First-principles data

| crystal | space group | system | method | remark | result |
|---|---|---|---|---|---|
| Si4O5N2 glass | - | reaction Si-N + H2 → Si-H + H-N of one molecule with one Si-N bond, N bound to 3 Si is displaced from Si with 2 O and 2 N ligands, at a single representative 1.74 Å bond forming Si–N–Si angles of 115° and 126° | PBE0-D3(BJ) on r²SCAN+rVV10 geometries | a learned potential made the glass; the highest of 3 saddles | computed Γ-point band gap of the cell at the transition state 5.66 eV |
| surface step Al(C2H5)I2* → AlI2* + C2H5* on Al-terminated ZrAl3(110) with the D0₂₃ structure | - | - | harmonic transition-state theory on optB88-vdW//rev-vdW-DF2 | the same calculation in rev-vdW-DF2 missed its lab check on barriers; the saddle has no imaginary mode on a rigid slab | log10 k_fwd (s⁻¹) at 200 °C 9.7; log10 k_fwd (s⁻¹) at 300 °C 10.2; log10 k_fwd (s⁻¹) at 400 °C 10.5; log10 k_b (s⁻¹ per site, unit coverages) at 300 °C 10.6; log10 of the reactive sticking coefficient at 300 °C 0.0 |
| acid dissociation [Pb(C4H4O6)(H2O)2] ⇌ [Pb(C4H3O6)(H2O)2]⁻ + H⁺ in water | - | ligand, in any protonation state: L-tartrate | PBE0-D3(BJ)/SMD//B3LYP-D4 with 12 explicit outer waters | the same calculation in ωB97M-V/SMD missed its lab check; the method's mean absolute error on like measurements is 2.2 log units | −log K_a at 25 °C 5.6 |
| the reaction AlH(Cp)* → Al(Cp)* + H* on Al/Co-terminated CoAl(110) | - | - | harmonic transition-state theory on RPBE//rev-vdW-DF2 | an adsorbate's ring lies on the surface, and has nearly left its metal | log10 k_fwd (s⁻¹) at 200 °C 12.8; log10 k_fwd (s⁻¹) at 300 °C 12.8; log10 k_fwd (s⁻¹) at 400 °C 12.9 |
| 4H-silicon carbide | - | Pt interstitial defect (Pt_{i}), 4H polytype, charge -1, spin 1/2, about C1 symmetry, nucleus: Pt with 3 C at 2.01 to 2.30 Å and 5 Si at 2.13 to 2.60 Å, part of the defect, 2.13 Å from the atom with the most spin | PBEsol on HSE06 geometries | transition-metal guests' couplings missed their lab check | isotropic hfcc for ¹⁹⁵Pt -39.9 MHz; ¹⁹⁵Pt dipolar hyperfine constant A_dip (A_∥ = A_iso + 2A_dip) 20.3 MHz |
| pristine (-111) facet of m-HfO2 | - | S atom (in ClOS; bonded to O and Cl, and to O of the surface) of reacted SOCl2 (split into ClOS (on Hf and O) and Cl (on Hf)), at a coverage of 0.76/nm² | r²SCAN ΔSCF on r²SCAN+rVV10 geometries | its lab check passed, but had no case like this; other products may be lower; less sure, as electrons probably drifted into a level that the hole pulls down | S 2p3/2 BE (vs. E_vac of the adsorbate-free surface, one-point calibration to experiment) 172.61 eV |
| 4H-SiC (P63mc) with Cd on 1.56% of the C sites (7.6×10²⁰ cm⁻³) | - | periodic array of neutral dopants, site beside 4 Si (hexagonal), at the undoped r2SCAN lattice, site symmetry 3m, no spin-orbit coupling | TASK on r²SCAN geometries | not checked against measurements | computed mean energy of the majority-spin Cd p level in the gap relative to the VBM 1.75 eV; computed E_min − E_VBM of the majority-spin Cd p in-gap band 1.52 eV; computed top of the majority-spin Cd p level in the gap above the valence band edge 2.04 eV; occupancy of the majority-spin Cd p level in the band gap 100 %; Cd projection of the majority-spin Cd p-like in-gap band 30 % |
| bare hexagonal La2O3(0001) | - | Ru atom (bonded to 4 O, and to O of the surface) of intact adsorbed RuO4, coverage 0.83 per nm² | HSE06 ΔSCF on r²SCAN+rVV10 geometries | not checked against measurements; a little less sure, as it converged slowly; less sure for a transition metal in a compound | Ru 3d5/2 binding energy shift relative to Ru bonded to 4 O in gas-phase RuO4 -4.01 eV |
| monoclinic zirconia | P21/c | complex of C replacing O and Ga replacing Zr (CO–GaZr), C1-symmetric defect at the 3-fold O site, q = +3 | r²SCAN | - | mean C–O distance (defect C to 2 O neighbours) 1.272 Å; total spin moment m_spin 0 Bohr magnetons |
| oxidation of the Ge-Ge bond in the Ge(OH)3-GeH3 cluster (a model for germanium) by H2O2 in the presence of HCl in aqueous medium | - | 3 extra waters included explicitly, relative to the preassociated etchant at 1 M, multistep oxidation path | LC-ωPBE-D3(BJ)/SMD//B3LYP-D4 | this method missed its lab check; a lower path may exist; ωB97M-V's barriers for Ge and SiGe are far above those from measured etch rates | activation free energy at 25 °C (largest rise from the reactants or any earlier minimum) 156.7 kJ mol⁻¹; lg(k/s⁻¹) per bond from Eyring theory at 25 °C and c(preassociated etchant) = 1 mol/L -14.7 |
| hydrogen interstitial (H_i) in amorphous In-Sn oxide with In:Sn = 5:1 | - | -1 charge state, H–Sn and H–In bond lengths 1.82 and 1.86 Å, shortest H···O distance 2.27 Å | r²SCAN | a learned potential made the glass; this method's wavenumbers just missed their lab check | highest hydrogen mode frequency, harmonic 1802 cm-1; net Bader charge of H -0.44 e |
| reaction W(CO)6(g) + 2 (CH3)3CNH2(g) → W(s) + 11/4 CH3C(CH2)CH3(g) + 3 CO2(g) + N2(g) | - | - | r²SCAN+rVV10//rev-vdW-DF2 | this method missed its lab check, putting depositions too far uphill | electronic reaction energy ΔE_r -0.05 eV; Δ_rG at 200 °C, p_i = 1 bar for every gas -2.66 eV; Δ_rG at 300 °C, p_i = 1 bar for every gas -3.16 eV; Δ_rG at 400 °C, p_i = 1 bar for every gas -3.65 eV |
| 2-atom nickel cluster supported on the bare (10-10) surface of wurtzite ZnO | - | energetically preferred flat adsorption geometry | r²SCAN+rVV10 | - | shortest Ni-Ni distance in the cluster 2.27 Å; shortest interatomic distance to O in the surface 1.88 Å; net atomic charge summed over the cluster, Bader method 0.42 e; cluster net spin magnetic moment from Hirshfeld analysis 2.2 Bohr magnetons; energy to detach the cluster from the support with its shape held frozen (positive if bound) 4.19 eV |
| WCl5 on unpassivated AlN(10-10) | - | molecularly adsorbed at 1.08 per nm² | HSE06-D3//r²SCAN+rVV10 | not checked against measurements; at best metastable, as a reacted form is lower in r2SCAN+rVV10 | E_slab+ads − E_slab − E_ads,free -6.21 eV |
| bare tetragonal SrTiO3(001), TiO2-ended | - | ordered monolayer of the alcohol C12H26O (R-OH → RO* + H*, R = dodecyl, H* on a surface anion) | optB88-vdW on rev-vdW-DF2 geometries | this kind of calculation missed its lab check; at one density or more, protons moved, so the layer isn't quite the equation's product | packing density with the lower energy per molecule (3.3 vs. 4.95) 3.30 molecules/nm² |
| OH-terminated SiO2(101) (α-cristobalite, single silanols, 4.9 OH nm⁻²) | - | etch step (*O)SiF2(CH3) + HCl(g) → *OH + SiClF2(CH3)(g) (HCl breaking the last Si-O back bond), A_cell = 1.63 nm² | HSE06-D3(BJ)//r²SCAN+rVV10 with a CCSD(T) cluster correction | r2SCAN+rVV10 missed its lab check on barriers | intrinsic activation barrier (referenced to the adsorbed reactants) 1.42 eV; saddle-point energy relative to the separated-reactant asymptote 1.08 eV; reverse activation energy relative to the adsorbed products 0.82 eV; overall energy barrier (largest increase from any state to a subsequent one, including desorption) 1.42 eV |
| zircon-type hafnium silicate | - | Sc replacing Hf (ScHf), charge 0, spin 1/2, about C1 symmetry, nucleus: O with 1 Si at 1.63 Å, 1 Sc at 2.17 Å and 1 Hf at 2.20 Å, 2.62 Å from the atom with the most spin | HSE | a lower, rearranged state exists | principal component of A(¹⁷O) with the smallest absolute value -3.59 MHz; intermediate-magnitude principal value of the ¹⁷O hyperfine tensor -3.69 MHz; oxygen-17 hyperfine interaction tensor eigenvalue farthest from zero -13.3 MHz; core-polarization contribution to the ¹⁷O isotropic hyperfine coupling constant 2.37 MHz |
| strontium- and zirconium-codoped wurtzite GaN, with 25% and 25% of cation sites occupied, respectively | - | fully relaxed Ga24Sr12Zr12N48 supercell, one special quasi-random structure | GGA-PBEsol | the same calculation in HSE06 missed its lab check | computed bandgap (counting any defect levels) 1.19 eV |
| additional F atom in a-Ir45Ta55 | - | single amorphous cell, rate-limiting saddle of the minimum-barrier percolation path, nearby Ta at 2.06, 2.07, 2.10 and 2.43 Å, without ZPE correction | PBEsol on rescaled r²SCAN geometries | not checked against measurements; the search's rougher settings may have chosen the wrong site or path; an unconverged hop may be higher; for H in metallic glasses such barriers are mostly above the measured ones; a learned potential made the glass | permeation activation energy E_P per atom with respect to F2 gas -0.53 eV |
| decomposition of Ti(CH3)Cl2* into Ti(CH3)Cl* and Cl* over Si/Ti-terminated TiSi2(131) in the C54 phase (lattice constants ordered a < b < c) | - | - | rev-vdW-DF2 | this method puts whole depositions too far uphill | ΔE_r (each adsorbed species calculated separately) -0.13 eV |
| reaction Ru(C6H6)(chd)* → Ru(cyclo[CCHCHCHCHCH])(chd)* + H* on Al-terminated RuAl(100) precovered with 22.3 Ru per nm² | - | 1.61 nm² cell, chd: 1,3-cyclohexadiene | r²SCAN+rVV10//rev-vdW-DF2 | the same calculation in rev-vdW-DF2 missed its lab check on clean surfaces' barriers; the barrier may be far too high, as the path may not begin at the reactant's lowest pose; the program warned about an electronic state; the search may have missed a lower arrangement of the layer; a lower path, on which other bonds change too, may exist; the barrier may be too low, as DFT didn't follow the whole path; it binds differently on the clean surface | change in apparent activation energy relative to the clean surface, both measured from the gas phase -5.68 eV |
| non-crystalline Ga-Zn oxide of metal composition Ga:Zn = 2:1 | - | O atom (bonded to 2 Ga and 1 Zn; 3.93 Å from the defect) at interstitial H (charge -1; as a hydroxyl; nearest metals Ga at 2.3 Å, Zn at 2.4 Å, Ga at 2.5 Å, Ga at 2.5 Å and Zn at 2.7 Å) | LAK on r²SCAN geometries | such values missed their lab check; a learned potential made the glass; metals trap two of the electrons; includes a lasting rearrangement of the glass | ¹⁷O quadrupole coupling constant (C_Q) 5.30 MHz |
| MgO | Fm-3m | Zr on Mg's site, net spin 0 μB at charge +2 and 1 μB at charge +1 | HISS | such values missed their lab check | emission linewidth at 0 K for hole capture by the +1 charge state 0.77 eV |
| adsorbate-free β-Ga2O3(010) | - | Mo atom (in ClMoO2; bonded to 2 O and Cl, and to 2 O of the surface) of reacted MoO2Cl2 (split into ClMoO2 (on Ga and O) and Cl (on Ga)), at a coverage of 0.73/nm² | r²SCAN ΔSCF on r²SCAN+rVV10 geometries | not checked against measurements; the surface is metastable, as it has a lower form; other products may be lower; less sure for a transition metal in a compound | initial-state component of the Mo 3d5/2 chemical shift with respect to molybdenum bonded to 2 oxygen and 2 chlorine atoms in gaseous MoO2Cl2 0.43 eV |
| amorphous multicomponent oxide with In, Ga and Zn cations in a mole ratio of 1:3:6 | - | O atom (bonded to 1 In and 2 Zn; 3.98 Å from the defect) at interstitial H (charge -1; as a hydroxyl; nearest metals Zn at 2.3 Å, Zn at 2.5 Å, Ga at 2.6 Å, Ga at 2.6 Å and Zn at 2.7 Å) | r²SCAN | such values missed their lab check; a learned potential made the glass; it may ionize in a larger cell; metals trap two of the electrons, and in HSE06 such forms are almost never as stable as charge +1 | ¹⁷O quadrupole coupling constant (C_Q) 5.26 MHz; electric field gradient asymmetry parameter 0.27 |
| Cu(111) clean surface | - | reaction Ni(CO)4 → Ni(CO)3* + CO* (dissociative adsorption), in-plane supercell area 0.88 nm² | transition-state theory on rev-vdW-DF2//r²SCAN+rVV10 | r2SCAN+rVV10 missed its lab check on barriers | log10 of the rate coefficient in s⁻¹ for crossing the barrier out of the adsorbed state at 100 °C 11.5; log10 of the rate coefficient in s⁻¹ for crossing the barrier out of the adsorbed state at 200 °C 11.8; log10 of the rate coefficient in s⁻¹ for crossing the barrier out of the adsorbed state at 300 °C 12.0; log10 of the rate coefficient in s⁻¹ for crossing the barrier out of the adsorbed state at 400 °C 12.1 |
| beta-Si3N4 | P63/m | Ti on Si's site next to a vacancy of N, on the N site with 3 Si neighbours at a mean 1.73 Å, net spin 0 μB at charge +3 and 1 μB at charge +2, in a metastable form at charge +3 | HISS | one charge is never the lowest (negative U) | offset ΔQ of the potential energy curve minima for charge states +3 and +2 3.14 amu^½ Å; maximum atomic displacement between charge states +3 and +2 0.53 Å |
| bilayer of CdI2-prototype PbCl2 with antiparallel layers sliding from the AbC AcB to the AbC BaC stacking | - | atomic planes listed from the bottom, A/B/C for anions and a/b/c for cations | LDA | the same calculation in r2SCAN+rVV10 missed its lab check | FK-model width of a shear domain boundary 1.77 nm |
| aqueous cleavage of the Si-C bond of SiF3-C≡CH (a cluster model of a low-k film, as made or after a plasma) by acid hydrolysis with H3O⁺ | - | associative attack at 1 molar etchant, with 3 more water molecules included explicitly | ωB97M-V/SMD//B3LYP-D4 | this method missed its lab check; the change with temperature is unreliable; probably too high, as the hydronium must stay beside the bond | activation free energy at 80 °C (largest rise from the reactants or any earlier minimum) 137.2 kJ mol⁻¹; log10 of the Eyring rate constant per bond (s⁻¹) at 80 °C and 1 M etchant -7.4; activation free energy at 160 °C (largest rise from the reactants or any earlier minimum) 153.5 kJ mol⁻¹; log10 of the Eyring rate constant per bond (s⁻¹) at 160 °C and 1 M etchant -5.5 |
| gaseous LaEt(OH) | - | name: ethyl(hydroxo)lanthanum | ωB97M-V//ωB97X-D3(BJ) | not checked against measurements | EA_ad 0.58 eV |
| non-crystalline In-Ga oxide of metal composition In:Ga = 1:2 | - | In atom (bonded to 6 O; 3.62 Å from the defect) at an O vacancy (charge +2; the missing O was bonded to 1 In and 2 Ga; nearest metals In at 2.4 Å, Ga at 2.5 Å, Ga at 2.6 Å, Ga at 2.8 Å and Ga at 3.2 Å) | HSE06 on r²SCAN geometries | such values missed their lab check, which had only other elements; a learned potential made the glass; includes a lasting rearrangement of the glass | ¹¹⁵In NMR quadrupolar coupling parameter C_Q 239 MHz |
| the reaction Co(acac)3* → Co(CH3C(O)CHC(CH2)O)(acac)2* + H* on Co/Si-terminated CoSi(100) precovered with 20.5 Co per nm² | - | 1.56 nm² cell, acac: acetylacetonate | harmonic transition-state theory on RPBE//rev-vdW-DF2 | may include the slab's own magnetism; may be too fast, as any rise to the separated fragments isn't counted; the reactant is unbound in this method, so this means little | log10 k_fwd (s⁻¹) at 200 °C 12.4; log10 k_fwd (s⁻¹) at 300 °C 12.5; log10 k_fwd (s⁻¹) at 400 °C 12.6 |